| crystal | symmetry | system | functional | calculated band-gap energy [eV] | measured |
|---|---|---|---|---|---|
| orthorhombic ordered W0.5Mo0.5Pt | Pmmm | - | DFT-LDA | 0.00 | - |
| tetragonal ordered Hf0.5Ti0.5SiO4 | I-4m2 | - | DFT-LDA | 2.56 | - |
| Y3Ga5O4 | C2 | - | r2SCAN+D3(BJ)-ATM | 0.00 | - |
| tetragonal FePdOTe | P4/nmm | at 1.5 gigapascals | N12-SX | 0.00 | - |
| NbRuAs | F-43m | - | OFR2 | 0.44 | - |
| monoclinic ordered LiMgIn0.5Ga0.5O3 | C2 | - | r2SCAN+D3(BJ) | 3.77 | - |
| trigonal Al3AsSb2 | P3m1 | -0.8% (0001) biaxial strain | DFT-LDA | 0.51 | - |
| CoNiP | P-62m | on the lattice of RhNiP | AM05 | 0.00 | - |
| cubic MgPtV6 | Pm-3 | - | MS-PBEl | 0.00 | - |
| orthorhombic Rh2Ta | Cmcm | (010) biaxial strain, ε∥ = -3.6%, ε⊥ = 0 | DFT (r2SCAN) | 0.00 | - |
| 1T-NbSe2 | - | at 4 gigapascals | PBEsol+DMFT | 0.00 | NbSe2 (P63/mmc) at ambient pressure: band gap 0 eV (a metal, no gap) |
| tetragonal InV2 | I4/mmm | -1.5% axial strain in the [001] direction | DFT (PBEsol) | 0.00 | - |
| tetragonal SnAu2Ag2Sb | P4mm | - | HISS | 0.00 | - |
| α′-Ga2S3 | Cc | - | HSE12 | 3.34 | band gap 3.4 eV |
| monoclinic AlLaSe2 | P2_1 | - | r2SCAN+D3(BJ) | 0.47 | - |
| tetragonal ordered Na0.25Li0.5K0.25I | I-42m | - | r2SCAN+SOC | 4.11 | - |